Y6CSe3S2 (010) surface (C2/m), 5.8 Å slab / PBEsol / surface energy σ: 1.0 J m⁻²
rhodium (Rh) (R-3m), (0001) surface, 13.1 Å slab / rev-vdW-DF2 (remark: doubtful: it includes the strain energy of another functional's geometry) / surface energy σ: 2.4 J m⁻²